DFT results

Crystal; Symmetry; Case; Functional; Remark; Result
Ti2TaNi2Al5; P4/mbm; (100) surface, 17.2 Å film; hybrid DFT (HSE06); doubtful: it includes the strain energy of another functional's geometry; E_surf 1.62 J/m²
Fe3Ni; P2/m; Co_Fe defect (8-fold site), 8.33% Co-doped; DFT (r2SCAN); -; "DOS within ~0.4 eV of EF 0.659 states/eV per atom; spin polarization near EF -58.65 %; net spin magnetic moment per cell 35.51 μ_B; largest atomic spin magnetic moment 2.907 μ_B"
HfGeO4; I41/a; (101) surface, 13.2 Å film; hybrid DFT (HSE06); -; "mean NN distance 1.815 Å; film thickness (nucleus to nucleus) 12.67 Å; closest atom–atom distance 1.715 Å"
La4GeTe3; Cmmm; Al_Ge defect, 1 out of 4; DFT-PBEsol; -; DOS within ~0.4 eV of EF 0.508 states/eV per atom
Na4H8InBO8Cl2; P-4m2; -; PBEsol+D3(BJ); doubtful: it includes the strain energy of another functional's geometry; ΔE_mix vs. P4/nmm Na2H4BO4Cl and P4/nmm Na2H4InO4Cl -0.925 meV per atom
Rh2CoAl; Fm-3m; -; DFT (r2SCAN); -; volume per atom 13.0 Å³ per atom
PbSn5Te6; C2/m; -; HSEsol; doubtful; harmonic average of the effective mass of holes over crystal directions 0.050 mₑ
Pd2Al; Pnma; Li_Al defect, 1 out of 8; DFT (r2SCAN); -; DOS within ~0.4 eV of EF 0.334 states/eV per atom
Ni3C; R-3c; Be substituting for Ni, 1 in 24; hybrid DFT (HSE06); -; DOS within ~0.4 eV of EF 0.329 states/eV per atom
Ta5Sb4; I4/m; Vac_Ta^{×} defect (12-fold site), antimony-rich, 27 atoms/cell; hybrid DFT (HSE06); doubtful: it includes the strain energy of another functional's geometry; defect formation energy 3.24 eV
Cd6SSe5; Cmmm; neutral Cd vacancy (site 4 of 4), 24-atom cell, from the pure elements; PET-MAD-S 1.6 (machine-learned potential); -; defect formation energy 2.40 eV
NiIn2SnO6; R3; -; DFT-PBEsol; -; "unit-cell edge length a 5.378 Å; lattice constant c 14.18 Å"